Calculated properties

PBEsol ΔSCF on r2SCAN+rVV10 geometries run on clean (100) surface of copper, surface Cu atom (bonded to 8 Cu, and to Ru of the adsorbate; level with the adsorbate-free surface's top heavy atom; one of 3 alike) beside intact adsorbed Ru(EtCp)2, adsorption density 0.99 nm⁻² (remark: its lab check passed, but had no case like this; partly dissociated, with a bond stretched by over 18%) finished: core-level Cu 2p3/2 binding energy (from the Fermi level, calibrated to one measured line) = 932.49 eV, core-level Cu 2p3/2 binding-energy shift (relative to the substrate's own line) = -0.32 eV